formula & symmetry & case & theory & remark & ΔE$_{sub}$ [eV] \\
\hline
Ca$_{2}$Pd$_{3}$Zn & R$\bar{3}$m & Sr dopant on a Ca site, site fraction 1/8 & vdW-DF3-opt1 & doubtful: it includes the strain energy of another functional's geometry & 0.30 \\
Sc$_{12}$FeAl$_{3}$ & P4/mmm & Zr dopant on a Sc site (site 2 of 5), site fraction 1/24 & MACE-MPA-0 (machine-learned potential) & - & -0.06 \\